TaNbN2 (Imm2), (100) surface, 7.2 Å film; DFT-PBEsol; work function 4.80 eV
CoCu(11-20) surface (R-3m, rhombohedral), 7.4 Å film; TASK; work function 3.94 eV
Hf4GeSi (I422, tetragonal), neutral Hf vacancy defect, 24-atom cell, from the pure elements; DFT-r2SCAN; formation energy 4.54 eV
Au2CuSn4(001) surface (C2/m, monoclinic), 5.9 Å film; DFT-r2SCAN; surface energy 0.49 J/m²
Pt4Au(110) surface (I4/m, tetragonal), 13.3 Å film; HISS (remark: doubtful: it includes the strain energy of another functional's geometry); surface energy 2.08 J/m²
Li2BaSiTe4 (I-42m, tetragonal); DFT-PBEsol; formation energy -0.88 eV per atom
Ba2Al (I4/mmm, tetragonal); DFT-r2SCAN; density of states within about 0.4 eV of the Fermi level 0.840 states/eV per atom
In3Al3N5P (Cm), neutral N vacancy (site 1 of 5), 36-atom cell, from the pure elements; DFT-PBEsol; formation energy 2.55 eV